## a-In–Ga–Zn–O with cation ratio In:Ga:Zn = 2:3:1, O atom (bonded to 1 In and 2 Ga at 1.81 to 2.09 Å), non-defective cell, melt-quench realization 6
r2SCAN results
remark: such values missed their lab check; a learned potential made the glass
nuclear quadrupole coupling constant C_Q of ¹⁷O: 4.45 MHz
EFG asymmetry parameter η: 0.68

## amorphous In-Ga mixed oxide with a molar In-to-Ga ratio of 2:1, O atom (bonded to 2 In and 2 Ga; 2.57 Å from the defect) at an O vacancy holding two H (charge 0; as two H on metals; the missing O was bonded to 4 In; nearest metals In at 2.2 Å, In at 2.2 Å, In at 2.3 Å, In at 2.4 Å and Ga at 3.7 Å)
HSE06 on r2SCAN geometries results
remark: such values missed their lab check; a learned potential made the glass
nuclear quadrupole coupling constant C_Q of ¹⁷O: 3.50 MHz

## amorphous In-Zn mixed oxide with a molar In-to-Zn ratio of 2:1, O atom (bonded to 3 In and 1 Zn; 3.62 Å from the defect) at an O vacancy with one H 3.1 Å away (charge -1; as H on metal; the missing O was bonded to 3 In; the metals nearest to the vacant site are In at 1.5 Å, In at 2.1 Å, In at 2.4 Å, Zn at 2.4 Å and In at 3.6 Å)
r2SCAN results
remark: such values missed their lab check; a learned potential made the glass; it may ionize in a larger cell; metals trap two of the electrons, and in HSE06 such forms are almost never as stable as charge +1; includes a lasting rearrangement of the glass
nuclear quadrupole coupling constant C_Q of ¹⁷O: 2.88 MHz
EFG asymmetry parameter η: 0.66

## amorphous Ga-Zn mixed oxide with a molar Ga-to-Zn ratio of 2:1, O atom (bonded to 1 Ga and 2 Zn at 1.87 to 1.96 Å), non-defective cell, melt-quench realization 8
r2SCAN results
remark: such values missed their lab check; a learned potential made the glass; the sign means little, as η is near 1
nuclear quadrupole coupling constant C_Q of ¹⁷O: -3.81 MHz
EFG asymmetry parameter η: 0.91

## a-In–Ga–Zn–O with cation ratio In:Ga:Zn = 3:2:1, O atom (neighbours Ga at 1.86 Å (which has 4 O), In at 2.16 Å (5 O), In at 2.46 Å (6 O); 2.06 Å from the defect) at an O vacancy (charge +2; the missing O was bonded to 2 In and 1 Ga; nearest metals Ga at 2.1 Å, In at 2.4 Å, In at 2.4 Å, In at 3.5 Å and Ga at 3.7 Å)
r2SCAN results
remark: such values missed their lab check; a learned potential made the glass
nuclear quadrupole coupling constant C_Q of ¹⁷O: 5.80 MHz
EFG asymmetry parameter η: 0.34

## amorphous In-Zn mixed oxide with a molar In-to-Zn ratio of 5:1, O atom (bonded to 2 In and 2 Zn; 3.18 Å from the defect) at interstitial H (charge -1; as H on metal; nearest metals In at 1.9 Å, In at 2.0 Å, In at 2.9 Å, In at 3.1 Å and In at 3.3 Å)
r2SCAN results
remark: such values missed their lab check; a learned potential made the glass; usually not the lowest form at this charge; includes a lasting rearrangement of the glass
nuclear quadrupole coupling constant C_Q of ¹⁷O: 3.68 MHz
EFG asymmetry parameter η: 0.47

## amorphous In-Ga mixed oxide with a molar In-to-Ga ratio of 1:1, O atom (neighbours Ga at 1.84 Å (which has 4 O), Ga at 1.84 Å (4 O), In at 2.16 Å (6 O); 3.86 Å from the defect) at an O vacancy (charge 0; the missing O was bonded to 1 In and 2 Ga; nearest metals Ga at 1.4 Å, In at 1.9 Å, Ga at 2.2 Å, In at 3.6 Å and Ga at 3.7 Å)
HSE06 on r2SCAN geometries results
remark: such values missed their lab check; a learned potential made the glass; the sign means little, as η is near 1
nuclear quadrupole coupling constant C_Q of ¹⁷O: 4.68 MHz
EFG asymmetry parameter η: 0.86

## amorphous In2O3, O atom (bonded to 3 In; 3.27 Å from the defect) at interstitial H (charge -1; as a hydroxyl; nearest metals In at 2.6 Å, In at 2.7 Å, In at 2.8 Å, In at 3.5 Å and In at 3.6 Å)
LAK on r2SCAN geometries results
remark: such values missed their lab check; a learned potential made the glass; the structure isn't a minimum in HSE06; it may ionize in a larger cell; metals trap two of the electrons, and in HSE06 such forms are almost never as stable as charge +1; includes a lasting rearrangement of the glass
nuclear quadrupole coupling constant C_Q of ¹⁷O: 4.04 MHz

## a-In–Ga–Zn–O with cation ratio In:Ga:Zn = 2:1:3, O atom (bonded to 1 Ga and 2 Zn; 2.97 Å from the defect) at an O vacancy holding one H (charge -1; as H on metal; the missing O was bonded to 2 In and 2 Zn; nearest metals Zn at 1.8 Å, Zn at 1.9 Å, In at 2.4 Å, In at 3.1 Å and Zn at 3.5 Å)
HSE06 on r2SCAN geometries results
remark: such values missed their lab check; a learned potential made the glass; the structure isn't a minimum in HSE06; it may ionize in a larger cell; metals trap two of the electrons, and in HSE06 such forms are almost never as stable as charge +1
nuclear quadrupole coupling constant C_Q of ¹⁷O: 5.01 MHz

## a-In–Ga–Zn–O with cation ratio In:Ga:Zn = 1:4:1, O atom (bonded to 1 In and 2 Ga; 3.38 Å from the defect) at interstitial H (charge -1; as a hydroxyl; nearest metals Ga at 2.4 Å, Ga at 2.4 Å, Ga at 2.5 Å, In at 2.6 Å and Ga at 2.8 Å)
LAK on r2SCAN geometries results
remark: such values missed their lab check; a learned potential made the glass; metals trap two of the electrons, and in HSE06 such forms are almost never as stable as charge +1; includes a lasting rearrangement of the glass
nuclear quadrupole coupling constant C_Q of ¹⁷O: 5.15 MHz

## amorphous In-Ga mixed oxide with a molar In-to-Ga ratio of 1:5, O atom (bonded to 3 Ga at 1.82 to 1.89 Å) (the higher in coupling of 2 such), non-defective cell, melt-quench realization 8
r2SCAN results
remark: such values missed their lab check; a learned potential made the glass
nuclear quadrupole coupling constant C_Q of ¹⁷O: 6.07 MHz
EFG asymmetry parameter η: 0.19

## amorphous In-Ga mixed oxide with a molar In-to-Ga ratio of 1:2, O atom (bonded to 1 In and 2 Ga at 1.87 to 2.13 Å), non-defective cell, melt-quench realization 7
HSE06 on r2SCAN geometries results
remark: such values missed their lab check; a learned potential made the glass
nuclear quadrupole coupling constant C_Q of ¹⁷O: 3.22 MHz

## amorphous form of InGaZnO$_{4}$, O atom (bonded to 4 Zn; 2.85 Å from the defect) at an O vacancy with one H 2.2 Å away (charge -1; as H on metal; the missing O was bonded to 1 Ga and 2 Zn; the metals nearest to the vacant site are Zn at 1.6 Å, Ga at 1.7 Å, Zn at 1.7 Å, Zn at 2.7 Å and Zn at 3.3 Å)
LAK on r2SCAN geometries results
remark: such values missed their lab check; a learned potential made the glass; it may ionize in a larger cell; metals trap two of the electrons, and in HSE06 such forms are almost never as stable as charge +1
nuclear quadrupole coupling constant C_Q of ¹⁷O: -1.36 MHz

## amorphous Ga-Zn mixed oxide with a molar Ga-to-Zn ratio of 1:5, O atom (bonded to 1 Ga and 3 Zn; 2.82 Å from the defect) at an O vacancy holding one H (charge +1; as H on metal; the missing O was bonded to 2 Ga and 1 Zn; nearest metals Ga at 1.7 Å, Zn at 2.0 Å, Ga at 2.9 Å, Zn at 3.1 Å and Ga at 3.4 Å)
HSE06 on r2SCAN geometries results
remark: such values missed their lab check; a learned potential made the glass
nuclear quadrupole coupling constant C_Q of ¹⁷O: -3.49 MHz

## amorphous In-Zn mixed oxide with a molar In-to-Zn ratio of 1:1, O atom (bonded to 3 In and 1 Zn; 3.64 Å from the defect) at an O vacancy with one H 2.3 Å away (charge -1; as H on metal; the missing O was bonded to 1 In and 3 Zn; the metals nearest to the vacant site are In at 1.9 Å, Zn at 2.0 Å, Zn at 2.2 Å, Zn at 2.2 Å and In at 3.0 Å)
r2SCAN results
remark: such values missed their lab check; a learned potential made the glass; it may ionize in a larger cell; metals trap two of the electrons, and in HSE06 such forms are almost never as stable as charge +1
nuclear quadrupole coupling constant C_Q of ¹⁷O: 2.39 MHz
EFG asymmetry parameter η: 0.18

## amorphous In-Ga-Zn oxide (In:Ga:Zn = 10:1:1), O atom (bonded to 2 In and 1 Ga; 2.70 Å from the defect) at interstitial H (charge -1; as a hydroxyl; nearest metals In at 2.5 Å, In at 2.6 Å, In at 2.7 Å, In at 2.7 Å and In at 3.0 Å)
r2SCAN results
remark: such values missed their lab check; a learned potential made the glass; it may ionize in a larger cell; metals trap two of the electrons, and in HSE06 such forms are almost never as stable as charge +1; includes a lasting rearrangement of the glass
nuclear quadrupole coupling constant C_Q of ¹⁷O: -3.33 MHz
EFG asymmetry parameter η: 0.74

## amorphous In-Zn mixed oxide with a molar In-to-Zn ratio of 1:3, O atom (of a hydroxyl; neighbours Zn at 1.97 Å (which has 4 O), Zn at 2.07 Å (4 O), In at 2.27 Å (5 O); H at 0.969 Å; 0.97 Å from the defect) at interstitial H (charge +1; as a hydroxyl; nearest metals Zn at 2.4 Å, Zn at 2.5 Å, Zn at 2.7 Å, In at 2.8 Å and Zn at 3.0 Å)
HSE06 on r2SCAN geometries results
remark: such values missed their lab check; a learned potential made the glass
nuclear quadrupole coupling constant C_Q of ¹⁷O: -6.65 MHz
EFG asymmetry parameter η: 0.20

## amorphous In-Zn mixed oxide with a molar In-to-Zn ratio of 1:2, O atom (bonded to 3 In and 1 Zn; 3.16 Å from the defect) at an O vacancy (charge +2; the missing O was bonded to 2 In and 2 Zn; nearest metals Zn at 2.1 Å, Zn at 2.3 Å, In at 2.4 Å, In at 2.4 Å and Zn at 2.8 Å)
r2SCAN results
remark: such values missed their lab check; a learned potential made the glass; includes a lasting rearrangement of the glass
nuclear quadrupole coupling constant C_Q of ¹⁷O: -3.16 MHz
EFG asymmetry parameter η: 0.64

## a-In–Ga–Zn–O with cation ratio In:Ga:Zn = 3:1:1, O atom (bonded to 3 In and 1 Ga; 3.69 Å from the defect) at interstitial H (charge +1; as a hydroxyl; nearest metals Zn at 2.2 Å, In at 2.4 Å, In at 2.6 Å, Ga at 2.6 Å and In at 2.9 Å)
HSE06 on r2SCAN geometries results
remark: such values missed their lab check; a learned potential made the glass
nuclear quadrupole coupling constant C_Q of ¹⁷O: 3.36 MHz

## a-In–Ga–Zn–O with cation ratio In:Ga:Zn = 2:1:2, O atom (bonded to 2 In and 1 Zn; to 2 In and 2 Zn without the defect; 3.80 Å from the defect) at interstitial H (charge +1; as a hydroxyl; nearest metals Zn at 2.5 Å, Zn at 2.6 Å, In at 2.8 Å, In at 2.8 Å and In at 3.2 Å)
HSE06 on r2SCAN geometries results
remark: such values missed their lab check; a learned potential made the glass; includes a lasting rearrangement of the glass; the sign means little, as η is near 1
nuclear quadrupole coupling constant C_Q of ¹⁷O: 3.39 MHz

## amorphous In-Zn oxide (In:Zn = 1:5), O atom (bonded to 3 In and 1 Zn; 3.11 Å from the defect) at an O vacancy (charge +2; the missing O was bonded to 2 In and 2 Zn; nearest metals In at 2.4 Å, In at 2.5 Å, Zn at 2.6 Å, Zn at 2.6 Å and Zn at 3.4 Å)
LAK on r2SCAN geometries results
remark: such values missed their lab check; a learned potential made the glass; the sign means little, as η is near 1
nuclear quadrupole coupling constant C_Q of ¹⁷O: 2.17 MHz

## amorphous In-Ga-Zn oxide (In:Ga:Zn = 1:3:6), O atom (bonded to 1 In and 3 Zn; 3.43 Å from the defect) at two interstitial H from a split H2 (charge 0; as one H on metal and a hydroxyl; the metals nearest to either H are Zn at 1.7 Å, Zn at 1.8 Å, Ga at 2.3 Å, Zn at 2.5 Å and In at 2.7 Å)
HSE06 on r2SCAN geometries results
remark: such values missed their lab check; a learned potential made the glass; the sign means little, as η is near 1
nuclear quadrupole coupling constant C_Q of ¹⁷O: -1.79 MHz

## amorphous Ga-Zn oxide (Ga:Zn = 1:1), O atom (bonded to 1 Ga and 3 Zn; to 1 Ga and 2 Zn without the defect; 3.15 Å from the defect) at interstitial H (charge -1; as H on metal; nearest metals Zn at 1.6 Å, Zn at 1.7 Å, Ga at 2.8 Å, Ga at 3.3 Å and Zn at 3.4 Å)
HSE06 on r2SCAN geometries results
remark: such values missed their lab check; a learned potential made the glass; usually not the lowest form at this charge; includes a lasting rearrangement of the glass; the sign means little, as η is near 1
nuclear quadrupole coupling constant C_Q of ¹⁷O: -2.98 MHz

## a-In–Ga–Zn–O with cation ratio In:Ga:Zn = 5:1:6, O atom (bonded to 3 In and 1 Zn; 3.84 Å from the defect) at interstitial H (charge -1; as a hydroxyl; nearest metals Zn at 2.4 Å, Zn at 2.4 Å, Zn at 2.4 Å, Ga at 2.6 Å and In at 2.7 Å)
r2SCAN results
remark: such values missed their lab check; a learned potential made the glass; it may ionize in a larger cell; metals trap two of the electrons, and in HSE06 such forms are almost never as stable as charge +1; includes a lasting rearrangement of the glass; the sign means little, as η is near 1
nuclear quadrupole coupling constant C_Q of ¹⁷O: 2.09 MHz
EFG asymmetry parameter η: 0.91

## a-In–Ga–Zn–O with cation ratio In:Ga:Zn = 1:1:2, O atom (neighbours Zn at 1.96 Å (which has 3 O), Ga at 2.03 Å (3 O), In at 2.13 Å (5 O), Zn at 2.19 Å (4 O); 2.96 Å from the defect) at an O vacancy (charge 0; the missing O was bonded to 2 In, 1 Ga and 1 Zn; nearest metals Ga at 1.6 Å, In at 1.9 Å, Zn at 2.3 Å, In at 2.7 Å and Ga at 3.0 Å)
LAK on r2SCAN geometries results
remark: such values missed their lab check; a learned potential made the glass; includes a lasting rearrangement of the glass; the sign means little, as η is near 1
nuclear quadrupole coupling constant C_Q of ¹⁷O: 3.27 MHz
EFG asymmetry parameter η: 0.90

## amorphous In-Ga mixed oxide with a molar In-to-Ga ratio of 3:1, O atom (bonded to 2 In and 2 Ga; 2.58 Å from the defect) at an O vacancy (charge 0; the missing O was bonded to 3 In and 1 Ga; nearest metals In at 1.8 Å, In at 2.0 Å, Ga at 2.1 Å, In at 2.7 Å and Ga at 3.7 Å)
LAK on r2SCAN geometries results
remark: such values missed their lab check; a learned potential made the glass; it may ionize in a larger cell
nuclear quadrupole coupling constant C_Q of ¹⁷O: 2.91 MHz

## amorphous form of Ga$_{2}$O$_{3}$, O atom (bonded to 3 Ga; 3.72 Å from the defect) at an O vacancy (charge 0; the missing O was bonded to 3 Ga; nearest metals Ga at 1.4 Å, Ga at 1.5 Å, Ga at 2.3 Å, Ga at 3.3 Å and Ga at 3.3 Å)
LAK on r2SCAN geometries results
remark: such values missed their lab check; a learned potential made the glass
nuclear quadrupole coupling constant C_Q of ¹⁷O: 6.51 MHz

## amorphous Ga-Zn mixed oxide with a molar Ga-to-Zn ratio of 5:1, O atom (bonded to 2 Ga and 1 Zn at 1.81 to 2.07 Å), non-defective cell, melt-quench realization 7
r2SCAN results
remark: such values missed their lab check; a learned potential made the glass; the sign means little, as η is near 1
nuclear quadrupole coupling constant C_Q of ¹⁷O: -5.28 MHz
EFG asymmetry parameter η: 0.98

## amorphous Ga-Zn oxide (Ga:Zn = 1:2), O atom (bonded to 4 Zn; 2.47 Å from the defect) at an O vacancy holding two H (charge 0; as two H on metals; the missing O was bonded to 1 Ga and 3 Zn; nearest metals Zn at 2.0 Å, Ga at 2.2 Å, Zn at 2.3 Å, Zn at 2.3 Å and Ga at 3.3 Å)
HSE06 on r2SCAN geometries results
remark: such values missed their lab check; a learned potential made the glass
nuclear quadrupole coupling constant C_Q of ¹⁷O: -1.55 MHz

## a-In–Ga–Zn–O with cation ratio In:Ga:Zn = 1:3:2, O atom (bonded to 1 Ga and 2 Zn; 3.39 Å from the defect) at an O vacancy (charge 0; the missing O was bonded to 3 Ga; nearest metals Ga at 1.6 Å, Ga at 2.5 Å, Zn at 2.6 Å, Ga at 2.6 Å and Ga at 3.3 Å)
LAK on r2SCAN geometries results
remark: such values missed their lab check; a learned potential made the glass
nuclear quadrupole coupling constant C_Q of ¹⁷O: 5.06 MHz

## a-In–Ga–Zn–O with cation ratio In:Ga:Zn = 3:1:2, O atom (bonded to 3 In and 1 Zn; 3.95 Å from the defect) at interstitial H (charge +1; as a hydroxyl; nearest metals Zn at 2.4 Å, Zn at 2.5 Å, Zn at 2.7 Å, Zn at 2.8 Å and Ga at 3.1 Å)
LAK on r2SCAN geometries results
remark: such values missed their lab check; a learned potential made the glass
nuclear quadrupole coupling constant C_Q of ¹⁷O: -1.77 MHz